compound  symmetry  case  theory  remark  result
cubic AlMn  Pm-3m  -  HSE06  -  net magnetic moment μ 1.73 μB per atom
Cr2Zn2CoNi  Amm2  -  PET-OMat-S (machine-learned potential)  without LO-TO splitting  highest-frequency Γ mode without LO–TO splitting 312 cm^-1
infinite-layer FeCaO2  P4/mmm  -  rMS-RPBEl  -  N(E) within ~0.2 eV of EF 0.318 states/eV per atom; average electron speed at the Fermi level 3.601 10⁵ m/s; spin polarisation of the electronic states near the Fermi level -64.89 %; largest atomic spin magnetic moment 3.242 Bohr magnetons
orthorhombic PbInZn4Si2As8  Amm2  +1% axial strain in the [010] direction  SevenNet-l3i5 (machine-learned potential)  -  strain-induced change in total energy 0.435 meV/atom; σ_uniaxial (tensile > 0) 0.568 GPa
trigonal ordered Hf0.75Zr0.25P  P3m1  -  PBEsol  -  N(E) within ~0.2 eV of EF 0.254 states/eV per atom
trigonal Cu3LuP2  P-3m1  -  HSE06  -  formation energy from the elements -0.65 eV per atom
rhombohedral ZnNiCo2Lu4  R-3m  -  LDA  -  N(E) within ~0.2 eV of EF 0.707 states/eV per atom
rhombohedral Te3As4  R-3m  -3% axial strain in the [0001] direction  r2SCAN+D3(BJ)  -  V/N 25.3 Å3/atom